First-principles data

With AM05, we obtain for Co$_{2}$RhAl$_{3}$ (space group P4/mmm, no. 123) a net magnetic moment μ of 0.00 Bohr magnetons per atom.
Calculations on hexagonal InFeO3 (space group P63/mmc) (at 9 GPa) with DFT (r2SCAN) (remark: not the ground state) yield a net magnetic moment μ of 1.00 Bohr magnetons per atom.
Calculations on rutile VO2 (space group P42/mnm) with rev-vdW-DF2 yield a net magnetic moment μ of 0.33 Bohr magnetons per atom.
With hybrid DFT (HSE06), we obtain for TiFeNiAl (space group F$\bar{4}$3m, no. 216) (+4.5% biaxial strain in the (001) plane) (remark: doubtful) a net magnetic moment μ of 0.25 Bohr magnetons per atom.